We ran r²SCAN+rVV10 on Nb2WO8 (P2_1/m) and found that its ΔEf is -2.69 eV/atom.

We ran r²SCAN+rVV10 on NbIn7Sb8 (F-43m) and found that its ΔEf is -0.08 eV/atom.

We ran HSE06 on SrCa2WO6 (R3) and found that its ΔEf is -2.82 eV/atom.

When LiCuZn2Ga2Si6S6 (C2/m) is calculated with r²SCAN+rVV10, the ΔEf is -0.60 eV/atom.